{"formula": "zinc selenide (ZnSe)", "case": "As_i", "xc": "DD-RSH-CAM", "As–Zn nearest-neighbour bond length for charge +1 [Å]": 2.33, "As–Se nearest-neighbour bond length for charge 0 [Å]": 2.34, "As–Zn nearest-neighbour bond length for charge -1 [Å]": 2.32}